tetragonal Au4ZrS4 (I-42m, tetragonal)
functional: LDA
remark: without LO-TO splitting
ω_max(Γ): 379 1/cm

tetragonal Al5As4Sb (I-4, tetragonal), +1.6% axial strain along [001] at fixed cross-section
functional: HSE06
computed bandgap: 2.0 eV

TiAl5 (R-3c)
functional: PBEsol
volume: 16 A^3/atom

triclinic AlTeSe (P1, triclinic)
functional: PBEsol
volume: 24 A^3/atom

TiIrZnCu (F-43m)
functional: PET-OMAD-S (machine-learned potential)
remark: doubtful: the cell is unstable against strain in DFT
elastic modulus C11: 173.2 GPa
elastic modulus C12: 183.0 GPa
elastic modulus C44: 75.29 GPa

Zr2CrN (R-3m)
functional: r2SCAN-L
remark: doubtful: it includes the strain energy of another functional's geometry
E_form: -0.7 eV/atom

orthorhombic Mn2SnS4 (Cmmm, orthorhombic), +2.25% [010]/[100] shear strain
functional: LDA
net magnetization: 0.0 μB per atom

InGaAl2P4 (Amm2), +1% biaxial strain in the (001) plane
functional: r2SCAN
volume: 22 A^3/atom

tetragonal LiYSe2 (P4/mmm, tetragonal)
functional: PBEsol
volume: 22 A^3/atom

cubic NiPd3In4 (Im-3m, cubic)
functional: r2SCAN
E_form: -0.4 eV/atom

monoclinic Sr2SnPbSi (Pm, monoclinic), biaxial ε∥ = +2.4%, (010) plane
functional: HSE06
electronic DOS in a window of about ±0.2 eV centered on the Fermi energy: 0.360 states/eV per atom
E(ε) − E(0): 10.46 meV per atom
avg. in-plane stress (+ = tension): 2.044 GPa

monoclinic Ba2La2O5 (C2/m, monoclinic)
functional: HSE06
E_form: -3.1 eV/atom